Computed values

Crystal & Space group & System & Method & Remark & Result \\
\hline
potassium niobate & Pm$\bar{3}$m & at a pressure of 4 GPa & HSE & doubtful & hole eff. mass (directional harmonic avg.) 1.361 m0 \\
Ba2ZnHgO4 & P2/m & - & SCAN+rVV10 & doubtful & hole eff. mass (directional harmonic avg.) 1.357 m0 \\
tetragonal calcium titanate & I4/mcm & - & TASK & doubtful & hole eff. mass (directional harmonic avg.) 1.917 m0 \\
Sr$_{6}$TeS$_{4}$Se & C2/m & at a pressure of 1.5 GPa & r²SCAN & - & hole eff. mass (directional harmonic avg.) 0.532 m0 \\
SrNiH$_{6}$ & R$\bar{3}$m & - & GGA-PBEsol & - & hole eff. mass (directional harmonic avg.) 0.515 m0; G$_{H}$ 25.72 GPa; Young's modulus E in the Hill approximation 63.90 GPa; C$_{11}$ 83.08 GPa; C$_{12}$ 19.62 GPa \\
Cs$_{3}$NbO$_{4}$ & I$\bar{4}$2m & constrained to the Rb$_{3}$NbO$_{4}$ lattice & mBJ & - & hole eff. mass (directional harmonic avg.) 2.485 m0 \\
calcium carbide-III & - & - & MS2 & - & hole eff. mass (directional harmonic avg.) 1.417 m0 \\
Ga$_{2}$SeS & R3m & - & rev-vdW-DF2 & - & hole eff. mass (directional harmonic avg.) 0.297 m0 \\
LiBC4N4 & P-43m & - & r²SCAN & doubtful & hole eff. mass (directional harmonic avg.) 3.220 m0 \\
NaLiCoS$_{2}$ & Cm & - & r²SCAN+rVV10 & - & hole eff. mass (directional harmonic avg.) 1.282 m0; maximum spin magnetic moment on a single atom 2.367 μB \\
Hg2Mg5S4Se3 & R3m & - & N12 & - & hole eff. mass (directional harmonic avg.) 0.308 m0 \\
Pb2Mg6Se4Te3S & Fmm2 & - & PBEsol+D3(BJ) & doubtful & hole eff. mass (directional harmonic avg.) 1.915 m0 \\
Cd$_{2}$Zn$_{2}$SeTe$_{3}$ & P3m1 & - & r²SCAN & - & hole eff. mass (directional harmonic avg.) 0.246 m0 \\
carbon dioxide & Pnma & - & mBJ & - & hole eff. mass (directional harmonic avg.) 5.115 m0 \\
YSeCl & Pmmn & - & LDA & doubtful & hole eff. mass (directional harmonic avg.) 0.659 m0 \\
HfZrSi4C6 & Cm & -1% biaxial strain in the (001) plane & r²SCAN & - & hole eff. mass (directional harmonic avg.) 0.877 m0; strain energy 2.198 meV atom⁻¹; average in-plane normal stress (+ tensile, − compressive) -2.768 GPa \\